Computed values

Q: What does r2SCAN give for CdGaPS [Pca21]?
A: The magnetic moment is 0.0 μB per atom.

Task: estimate the r2SCAN result for Li2EuSiS4 [I-42m] (remark: the magnetic order is undecided).
Answer: magnetic moment 0.9 μB per atom

Task: estimate the rev-vdW-DF2 result for CuBSeS [Cc].
Answer: magnetic moment 0.0 μB per atom

Task: estimate the HSE06 result for LiGaSe2 [Pna21].
Answer: magnetic moment 0.0 μB per atom

Q: What does r2SCAN give for mercury cadmium oxide (HgCd4O5) [I4/m]?
A: The magnetic moment is 0.0 μB per atom.

Q: What does vdW-DF-cx give for ψ-In2Au3?
A: The magnetic moment is 0.0 μB per atom.

Q: What does PBEsol give for intermetallic YScZn [P4/nmm] (remark: the magnetic order is undecided)?
A: The magnetic moment is 0.2 μB per atom.

Task: estimate the r2SCAN result for intermetallic RePd [P4/mmm].
Answer: magnetic moment 0.0 μB per atom

Task: estimate the r2SCAN result for scandium copper selenide (Sc2CuSe) [Cmcm].
Answer: magnetic moment 0.0 μB per atom

Task: estimate the r2SCAN+rVV10 result for bismuth selenide (Bi5Se8) [F-43m] (remark: the magnetic order is undecided).
Answer: magnetic moment 0.1 μB per atom

Q: What does r2SCAN give for NaCl-type thulium monophosphide (remark: 4f moments left out)?
A: The magnetic moment is 0.0 μB per atom.

Task: estimate the r2SCAN+rVV10 result for platinum germanide (Pt2Ge3) [Pnma].
Answer: magnetic moment 0.0 μB per atom

Q: What does r2SCAN give for niobium nickel silicide (NbNiSi) [Pnma]?
A: The magnetic moment is 0.0 μB per atom.

Task: estimate the HSE06+D3 result for Bi3B5O12 [Pnma].
Answer: magnetic moment 0.0 μB per atom

Q: What does r2SCAN+rVV10 give for thallium copper tin telluride (Tl2Cu2SnTe4) [Ibam]?
A: The magnetic moment is 0.0 μB per atom.

Q: What does r2SCAN give for Mg2TeO5 [Cmcm]?
A: The magnetic moment is 0.0 μB per atom.

Task: estimate the r2SCANh result for cadmium indium aluminum selenide (CdInAlSe4) [I-4].
Answer: magnetic moment 0.0 μB per atom

Task: estimate the r2SCAN result for intermetallic Fe4Pt [I4/m].
Answer: magnetic moment 2.4 μB per atom

Q: What does r2SCAN give for HfZrSb [I4/mmm]?
A: The magnetic moment is 0.0 μB per atom.

Task: estimate the r2SCAN result for Ba3As4O12 [Im-3m].
Answer: magnetic moment 0.0 μB per atom

Q: What does r2SCAN+rVV10 give for cesium tin oxide (Cs2Sn2O3) [Pnma]?
A: The magnetic moment is 0.0 μB per atom.

Task: estimate the r2SCAN+U result for strontium manganese fluoride (SrMnF6) [R-3] (remark: the magnetic order is undecided).
Answer: magnetic moment 0.4 μB per atom

Task: estimate the r2SCAN+rVV10 result for intermetallic La5RhGa2 [I4/mcm].
Answer: magnetic moment 0.0 μB per atom

Q: What does r2SCAN give for manganese cobalt silicide (Mn3CoSi4) [R3]?
A: The magnetic moment is 0.8 μB per atom.

Q: What does r2SCAN+rVV10 give for cerium gallium sulfide (Ce6GaS12) [R-3] (remark: the magnetic order is undecided)?
A: The magnetic moment is 0.2 μB per atom.

Q: What does HSE06 give for sodium bismuth oxide (Na3BiO4) [P2/c]?
A: The magnetic moment is 0.0 μB per atom.

Task: estimate the r2SCAN+rVV10 result for lead lanthanum oxide (Pb4La2O7) [P-1].
Answer: magnetic moment 0.0 μB per atom

Task: estimate the r2SCAN result for SnCrAgSe2S2 [Imm2].
Answer: magnetic moment 0.0 μB per atom

Task: estimate the r2SCAN result for magnesium fluosilicate [R-3].
Answer: magnetic moment 0.0 μB per atom

Q: What does HSEsol give for magnesium mercury telluride (MgHg4Te5) [I-4m2]?
A: The magnetic moment is 0.0 μB per atom.

Q: What does PBEsol give for titanium tin hydride (Ti7Sn3H2) [Cmmm]?
A: The magnetic moment is 0.0 μB per atom.

Task: estimate the r2SCAN result for zinc carbodiimide [I-42d].
Answer: magnetic moment 0.0 μB per atom